Task: estimate the HSE06 result for RbAcS<sub>2</sub> (R-3m, no. 166).
Answer: calculated E<sub>g</sub> 3.75 eV